r²SCAN run on PrCuGa₃ (I4mm, #107) finished: spectral width of the indefinite-permittivity range = 0.00 eV, average interband dielectric loss factor ε″ over the 800–2500 nm band = 39
r²SCAN run on FeNi₃ (P4/mmm, #123) finished: spectral width of the indefinite-permittivity range = 0.00 eV, average interband dielectric loss factor ε″ over the 800–2500 nm band = 32
r²SCAN run on Ca₂AgIn (Pmma, #51) finished: spectral width of the indefinite-permittivity range = 0.00 eV, average interband dielectric loss factor ε″ over the 800–2500 nm band = 20
r²SCAN run on ZrTa₂Ga (Cmcm, #63) finished: spectral width of the indefinite-permittivity range = 0.00 eV, average interband dielectric loss factor ε″ over the 800–2500 nm band = 37
r²SCAN run on BaPd₅Si₃ (Cmcm, #63) finished: spectral width of the indefinite-permittivity range = 0.00 eV, average interband dielectric loss factor ε″ over the 800–2500 nm band = 37
r²SCAN run on ZrNiPt (Cmcm, #63) finished: spectral width of the indefinite-permittivity range = 0.00 eV, average interband dielectric loss factor ε″ over the 800–2500 nm band = 47
r²SCAN run on MgPtIn₄ (I4/mcm, #140) finished: spectral width of the indefinite-permittivity range = 0.00 eV, average interband dielectric loss factor ε″ over the 800–2500 nm band = 42
r²SCAN run on ZrTaNb₃ (Cmcm, #63) finished: spectral width of the indefinite-permittivity range = 0.00 eV, average interband dielectric loss factor ε″ over the 800–2500 nm band = 34
r²SCAN run on SrMgPtAg (R3m, #160) finished: spectral width of the indefinite-permittivity range = 0.00 eV, average interband dielectric loss factor ε″ over the 800–2500 nm band = 30
r²SCAN run on BaAcAg₄ (P6/mmm, #191) finished: spectral width of the indefinite-permittivity range = 0.00 eV, average interband dielectric loss factor ε″ over the 800–2500 nm band = 30
r²SCAN run on Ca₂Au₃Zn₄Ge (P4̄m2, #115) finished: spectral width of the indefinite-permittivity range = 0.00 eV, average interband dielectric loss factor ε″ over the 800–2500 nm band = 42
r²SCAN run on ScMg₂Au₃ (P3̄m1, #164) finished: spectral width of the indefinite-permittivity range = 0.00 eV, average interband dielectric loss factor ε″ over the 800–2500 nm band = 45
r²SCAN run on Mg2NiPt (Cmmm) finished: spectral width of the indefinite-permittivity range = 0.00 eV, average interband dielectric loss factor ε″ over the 800–2500 nm band = 30
r²SCAN run on SrCaRh2Si2 (P4mm) finished: spectral width of the indefinite-permittivity range = 0.00 eV, average interband dielectric loss factor ε″ over the 800–2500 nm band = 19
r²SCAN run on Sr₂Cu₅Al₅ (Amm2, #38) finished: spectral width of the indefinite-permittivity range = 0.00 eV, average interband dielectric loss factor ε″ over the 800–2500 nm band = 36
r²SCAN run on Mg₃Pt₂Sn (Pmc2₁, #26) finished: spectral width of the indefinite-permittivity range = 0.00 eV, average interband dielectric loss factor ε″ over the 800–2500 nm band = 54